rhombohedral Hf2CN (space group R-3m), V_C^×, 28-atom supercell, elemental reference states
functional: TPSS
remark: doubtful: it includes the strain energy of another functional's geometry
defect formation enthalpy ΔHf: 2.30 eV

hexagonal LaCu2 (space group P6/mmm), V_La^×, 36-atom simulation cell, La-rich chemical potentials
functional: SevenNet-0 (machine-learned potential)
defect formation enthalpy ΔHf: 2.84 eV

tetragonal KNi2Se2 (space group I4/mmm), V_Ni^×, 25-atom supercell, elemental reference states
functional: PBEsol
defect formation enthalpy ΔHf: 0.37 eV

HfZr2N3 (space group P-3m1), neutral N interstitial, 24-atom cell, from the pure elements
functional: PBE
remark: doubtful: it includes the strain energy of another functional's geometry
defect formation enthalpy ΔHf: 3.34 eV